DFT results

According to DD-PBE0 on HSE06 geometries, a fluorine–lithium defect pair (F_i–Li_Ga) in wurtzite gallium nitride (charge -2, spin 1/2, about Cs symmetry, nucleus: Ga with 4 N at 1.93 to 1.98 Å, 1.93 Å from the atom with the most spin, mean of 2 alike) (remark: the isotropic part lacks core polarization) has an isotropic ⁶⁹Ga hyperfine coupling a of -74.0 MHz and an axial ⁶⁹Ga hyperfine coupling b (A∥ = a + 2b) of -1.55 MHz.